pristine monoclinic HfO₂(001), surface Hf atom (bonded to 5 O, and to O of the adsorbate; 0.8 Å below the adsorbate-free surface's top heavy atom; one of 2 alike) beside intact adsorbed Si(OEt)4, θ = 0.95 nm⁻²; r2SCAN ΔSCF on r2SCAN+rVV10 geometries (remark: its lab check passed, but had no case like this; the surface is metastable, as it has a lower form; partly dissociated, with a bond stretched by over 18%; at best metastable, as a reacted form is lower; less sure for a transition metal in a compound); Hf 4f7/2 binding energy shift relative to the substrate peak 0.02 eV; Hf 4f7/2 initial-state shift vs. the substrate line -0.13 eV; final-state component of the Hf 4f7/2 CLS (referenced to the substrate line) 0.15 eV
α-cristobalite SiO2(101) with 4.9 NH2 per nm², Hf atom (bonded to 4 Cl, and to N and O of the surface) of intact adsorbed HfCl4, coverage 0.61 per nm²; HSE06 ΔSCF on r2SCAN+rVV10 geometries (remark: not checked against measurements; one of several forms of this termination; the surface is metastable, as it has a lower form; less sure for a transition metal in a compound); XPS chemical shift of Hf 4f7/2 vs. Hf bonded to 4 Cl in HfCl₄(g) -2.41 eV
distorted form of the adsorbate-free c-TaN(100) surface, Hf atom (bonded to 4 N, and to N of the surface) of intact adsorbed Hf(NEtMe)4, θ = 0.65 nm⁻²; PBEsol ΔSCF on r2SCAN+rVV10 geometries (remark: not checked against measurements; the thin slab distorts; the surface is metastable, as it has a lower form; the slab is probably too thin, so it may be 0.4 eV off; less sure for a transition metal in a compound); core-level Hf 4f7/2 binding-energy shift (relative to Hf bonded to 4 N in gaseous Hf(NEtMe)4, after adding the adsorbate-free surface's work function) -0.77 eV
adsorbate-free CoSi₂(111) cut to expose an intact Si-Co-Si sandwich layer, Hf atom (in HfI3; bonded to 3 I, and to 4 Si and 3 Co of the surface) of reacted HfI4 (split into HfI3 (on Co and Si) and I (on Co and Si)), θ = 0.91 nm⁻²; r2SCAN ΔSCF on r2SCAN+rVV10 geometries (remark: not checked against measurements; other products may be lower; less sure for a transition metal in a compound); EB(Hf 4f7/2) + Φ(adsorbate-free surface) − EB(Hf 4f7/2 of Hf bonded to 4 I in gas-phase HfI₄) -2.55 eV; hafnium 4f7/2 chemical shift (initial-state part, relative to hafnium bonded to 4 I in HfI₄ vapour, after adding the work function of the surface without adsorbates) -0.26 eV; final-state (FS) term of the Hf 4f7/2 CLS (ref. Hf bound to 4 I in HfI₄ gas, adsorbate-free surface WF added) -2.29 eV
hydroxylated anatase TiO2(001), with 4.7 terminal OH per nm², Hf atom (bonded to 4 I, and to 2 O of the surface) of intact adsorbed HfI4, coverage 0.78 per nm²; PBEsol ΔSCF on r2SCAN+rVV10 geometries (remark: not checked against measurements; the real surface's full reconstruction is left out; less sure for a transition metal in a compound); XPS chemical shift of Hf 4f7/2 vs. Hf bonded to 4 I in HfI₄(g) -1.00 eV
GaN(10-10), with one F on each top Ga and one H on each top N, Hf atom (in C8H25HfN4; bonded to 4 N, and to 2 F of the surface) of reacted Hf(NMe2)4 (turned into C8H25HfN4 (with H from the slab, on F)), θ = 1.01 nm⁻²; r2SCAN ΔSCF on r2SCAN+rVV10 geometries (remark: not checked against measurements; other products may be lower; less sure for a transition metal in a compound); ΔEb(Hf 4f7/2) with respect to Hf with 4 N nearest neighbors in gaseous Hf[N(CH3)2]4 1.64 eV; initial-state contribution to the Hf 4f7/2 core-level shift relative to Hf bonded to 4 N in gaseous Hf(NMe2)4 2.44 eV; screening contribution to the Hf 4f7/2 binding-energy shift relative to gas-phase tetrakis(dimethylamido)hafnium (Hf bonded to 4 N) -0.80 eV
β-Si₃N₄(10-10) (4.5 NH₂/nm², 4.5 NH/nm²), Hf atom (bonded to 4 N, and to 2 N of the surface) of intact adsorbed Hf(NMe2)4, θ = 0.76 nm⁻²; HSE06 ΔSCF on r2SCAN+rVV10 geometries (remark: not checked against measurements; less sure for a transition metal in a compound); ΔEb(Hf 4f7/2) with respect to Hf with 4 N nearest neighbors in gaseous Hf[N(CH3)2]4 -1.55 eV
amorphous Al2O3 with 7.2 OH per nm², Hf atom (bonded to 4 O, and to 3 O of the surface) of intact adsorbed Hf(OEt)4, coverage 0.45 per nm²; HSE06 ΔSCF on r2SCAN+rVV10 geometries (remark: not checked against measurements; one small patch, and a learned potential made the glass; the surface is metastable, as it has a lower form; a bond of the surface opens; less sure for a transition metal in a compound); core-level Hf 4f7/2 binding-energy shift (relative to Hf bonded to 4 O in gaseous Hf(OEt)4) -0.35 eV